| crystal | space group | case | theory | isotropic ¹⁷O HFCC [MHz] | ¹⁷O anisotropic hfi parameter (A∥ − a)/2 [MHz] | oxygen-17 quadrupole coupling constant (QCC) [MHz] | net unpaired spin inside the atomic Voronoi polyhedron [electrons] |
|---|---|---|---|---|---|---|---|
| alpha-Al2O3 | #167 | In_Al, charge +1, spin 1/2, about C1 symmetry, nucleus: O with 3 Al at 1.88 to 1.97 Å and 1 In at 2.16 Å, 2.71 Å from the atom with the most spin | DD-PBE0 on HSE06 geometries | -1.74 | -3.89 | 2.78 | 0.020 |